Simulation summary

r2SCAN+rVV10 with HSE06 band edges gives the point defect Nb<sub>Zr</sub> in Cs<sub>2</sub>Ac<sub>2</sub>ZrSe<sub>6</sub> (C2/m) (optimal growth conditions for forming the defect) a defect formation energy of the +1 charge state for E<sub>F</sub> at the valence band edge of -0.21 eV, a defect formation energy of the 0 charge state for E<sub>F</sub> at the valence band edge of 1.22 eV, a defect formation energy of the -1 charge state for E<sub>F</sub> at the valence band edge of 3.20 eV and a defect formation energy of the -2 charge state for E<sub>F</sub> at the valence band edge of 5.86 eV.
DFT-HSE06 gives LiGaCl<sub>4</sub>(010) (P2<sub>1</sub>/c) (top layer 2 Cl (out of GaCl<sub>3</sub>), then GaCl (out of GaCl<sub>3</sub>), Cl, Li, Li, Cl, GaCl<sub>3</sub>, GaCl<sub>3</sub> and Cl, from the bulk band edges) an electron affinity χ of 2.99 eV.